MoC (molybdenum carbide) (space group P-6m2, no. 187), bound F–vacancy pair, with the vacancy on the C site,, F with 6 Mo and 8 C neighbors; r2SCAN; minimum F-Mo distance 2.27 Å; minimum F-C distance 2.80 Å; off-centre distance of fluorine from the closest ideal carbon site (vacated) 0.00 Å